DFT results

Compound; Space group; Functional; Position of the strongest Raman peak [cm^-1]; Area fraction of the most intense Raman line in per cent; Differential Raman cross section per unit volume of the strongest line [×10⁻⁹ per cm per sr]; Total Raman scattering efficiency [×10⁻⁹ per cm per sr]; Tr(ε∞)/3; measured
Cu3MgScSe4; P-43m; r²SCAN; 141; 32; 570; 1800; 6.69; -
cubic BaF₂; -; r²SCAN; 243; 100; 39; 39; 2.27; electronic permittivity = 2.16
monoclinic Ca₂O₈W₃; #8; r2SCAN+U and r2SCAN; 556; 11; 450; 4100; 5.55; -
monoclinic BH₁₂N₄Na; #9; r²SCAN; 2339; 12; 68; 550; 2.34; -